DFT results

W2MoSi6 (C222), (001) surface, 6.6 Å film; DFT (r2SCAN); mean nearest-neighbour distance 2.512 Å; height difference between the highest and lowest nuclei in the film 4.494 Å; min. internuclear distance 2.443 Å
Al2NP(11-20) surface (No. 156), 3.5 Å slab; DFT (PBEsol); mean nearest-neighbour distance 1.915 Å; height difference between the highest and lowest nuclei in the film 2.784 Å; min. internuclear distance 1.784 Å
LaLuO3 (P3m1), (11-20) surface, 3.8 Å film; DFT (PBE); mean nearest-neighbour distance 2.145 Å; height difference between the highest and lowest nuclei in the film 2.624 Å; min. internuclear distance 2.098 Å
rock salt magnesium monoxide(001) surface, 12.6 Å slab; DFT (PBEsol); mean nearest-neighbour distance 2.102 Å; height difference between the highest and lowest nuclei in the film 10.59 Å; min. internuclear distance 2.090 Å
chalcopyrite silver gallium diselenide(110) surface (No. 122), 4.2 Å slab; DFT (PBEsol); mean nearest-neighbour distance 2.393 Å; height difference between the highest and lowest nuclei in the film 3.252 Å; min. internuclear distance 2.346 Å
CdMgTe2 (P3m1), (11-20) surface, 4.6 Å film; DFT (PBEsol); mean nearest-neighbour distance 2.732 Å; height difference between the highest and lowest nuclei in the film 2.791 Å; min. internuclear distance 2.726 Å
EuGe2-type calcium disilicide(11-20) surface (No. 164), 5.8 Å slab; DFT (PBEsol); mean nearest-neighbour distance 2.643 Å; height difference between the highest and lowest nuclei in the film 4.263 Å; min. internuclear distance 2.343 Å
In (Im-3m), (001) surface, 9.5 Å film; DFT (PBE); mean nearest-neighbour distance 3.235 Å; height difference between the highest and lowest nuclei in the film 7.198 Å; min. internuclear distance 3.218 Å
NbAsP(100) surface (No. 12), 4.0 Å slab; DFT (PBE); mean nearest-neighbour distance 2.539 Å; height difference between the highest and lowest nuclei in the film 1.853 Å; min. internuclear distance 2.484 Å
LaAgAl3(100) surface (No. 107), 6.6 Å slab; DFT (PBE); mean nearest-neighbour distance 2.736 Å; height difference between the highest and lowest nuclei in the film 4.828 Å; min. internuclear distance 2.466 Å
Na3Cu2F5(110) surface (No. 139), 4.8 Å slab; DFT (PBEsol); mean nearest-neighbour distance 2.035 Å; height difference between the highest and lowest nuclei in the film 3.780 Å; min. internuclear distance 1.895 Å
HfZr2CN2(010) surface (No. 71), 4.6 Å slab; DFT (PBE); mean nearest-neighbour distance 2.217 Å; height difference between the highest and lowest nuclei in the film 2.380 Å; min. internuclear distance 2.209 Å
HfSSe (No. 12), ultrathin sheet, 1-layer; r2SCAN+D3(BJ); mean nearest-neighbour distance 2.574 Å; thickness between the outermost atoms 3.171 Å; lattice parameter along the a axis 3.691 Å; b lattice parameter 6.380 Å
corundum V2O3 (R-3c), (0001) surface, 9.5 Å film; DFT (PBEsol); mean nearest-neighbour distance 1.875 Å; height difference between the highest and lowest nuclei in the film 8.267 Å; min. internuclear distance 1.764 Å
InGaPAs(010) surface (No. 8), 6.2 Å slab; DFT (PBE); mean nearest-neighbour distance 2.461 Å; height difference between the highest and lowest nuclei in the film 4.831 Å; min. internuclear distance 2.350 Å
PdNiGe(001) surface (No. 129), 6.2 Å slab; DFT (PBEsol); mean nearest-neighbour distance 2.468 Å; height difference between the highest and lowest nuclei in the film 4.064 Å; min. internuclear distance 2.418 Å
bcc elemental tantalum(110) surface, 16.4 Å slab; DFT (PBE); mean nearest-neighbour distance 2.827 Å; height difference between the highest and lowest nuclei in the film 13.88 Å; min. internuclear distance 2.791 Å
HfRu, (110) thin film, thickness ~11 Å, Nb replacing the outermost Hf atoms; DFT (PBEsol); mean nearest-neighbour distance 2.688 Å; thickness between the outermost atoms 8.998 Å; substituent–host nearest-neighbor distance in the film 2.713 Å
Bi2Sb4Te5Se4, sheet; DFT (r2SCAN); mean nearest-neighbour distance 2.895 Å; thickness between the outermost atoms 7.576 Å; lattice parameter along the a axis 4.221 Å; b lattice parameter 21.96 Å; mean bond length at the Te site for 3-fold coordination 3.052 Å; mean bond length at the Se site for 3-fold coordination 2.898 Å
NaSbSSe(11-20) surface (No. 160), 10.2 Å slab; DFT (PBE); mean nearest-neighbour distance 2.626 Å; height difference between the highest and lowest nuclei in the film 8.197 Å; min. internuclear distance 2.428 Å
vanadium(IV) sulfide (No. 164), ultrathin sheet, number of layers: 2; PBE+D3(BJ); mean nearest-neighbour distance 2.332 Å; thickness between the outermost atoms 8.582 Å; avg. interlayer spacing 5.624 Å
silicon(IV) oxide, (100) thin film, thickness ~8 Å, S replacing the outermost O atoms; DFT (PBE); mean nearest-neighbour distance 1.829 Å; thickness between the outermost atoms 9.238 Å; substituent–host nearest-neighbor distance in the film 2.068 Å
GaAl2As3(100) surface (No. 119), 4.0 Å slab; DFT (PBEsol); mean nearest-neighbour distance 2.404 Å; height difference between the highest and lowest nuclei in the film 2.864 Å; min. internuclear distance 2.398 Å
CaMnCoP2(100) surface (No. 119), 3.8 Å slab; DFT (PBEsol) (remark: doubtful); mean nearest-neighbour distance 2.298 Å; height difference between the highest and lowest nuclei in the film 2.291 Å; min. internuclear distance 2.157 Å
TiSTe (No. 156), ultrathin sheet, 1-layer; rVV10; mean nearest-neighbour distance 2.557 Å; thickness between the outermost atoms 3.123 Å; lattice parameter along the a axis 3.626 Å
cubic CsO4Cl(001) surface (No. 216), 8.1 Å slab; DFT (r2SCAN); mean nearest-neighbour distance 1.753 Å; height difference between the highest and lowest nuclei in the film 5.661 Å; min. internuclear distance 1.444 Å
Bi2Te2Se (No. 160), ultrathin sheet, 1-layer; PBE+D3(BJ); mean nearest-neighbour distance 3.018 Å; thickness between the outermost atoms 7.447 Å; lattice parameter along the a axis 4.277 Å
HfZrRu2Sb2 (R3m), (11-20) surface, 4.4 Å film; DFT (PBEsol); mean nearest-neighbour distance 2.483 Å; height difference between the highest and lowest nuclei in the film 2.518 Å; min. internuclear distance 2.371 Å
CaCdF4 (P4/mmm), (101) surface, 12.7 Å film; DFT (PBE); mean nearest-neighbour distance 2.360 Å; height difference between the highest and lowest nuclei in the film 11.13 Å; min. internuclear distance 2.346 Å
Cu2Al3 (Immm), (001) surface, 13.9 Å film; DFT (PBEsol); mean nearest-neighbour distance 2.627 Å; height difference between the highest and lowest nuclei in the film 12.44 Å; min. internuclear distance 2.599 Å
TaGeSi(0001) surface (No. 153), 8.9 Å slab; DFT (PBEsol); mean nearest-neighbour distance 2.594 Å; height difference between the highest and lowest nuclei in the film 7.048 Å; min. internuclear distance 2.524 Å
PtNiAl3, (11-20) thin film, thickness ~8 Å, Ge replacing the outermost Al atoms; DFT (PBE); mean nearest-neighbour distance 2.466 Å; thickness between the outermost atoms 6.588 Å; substituent–host nearest-neighbor distance in the film 2.452 Å